Calculated properties

## Lu-Co-Cu compound LuCo$_3$Cu$_2$ in P6/mmm, double counting: fixed, kelvin: 600
PBEsol+DMFT at 600 K with a fixed double counting results
proportion of states on the magnetic ions at the poorer edge of the DMFT band gap, defined as 0 if the gap is absent or set by a broad band: 0.0 %

## ScPO4 in F-43m
r2SCAN results
magnetic moment: 0.00 μB per atom